SnSi$_2$P$_3$ (P1) was studied in DFT (PBEsol) (remark: doubtful: it includes the strain energy of another functional's geometry), where its ΔE$_{mix}$ vs. R3m SnP and R3m SiP equals 20.12 meV per atom.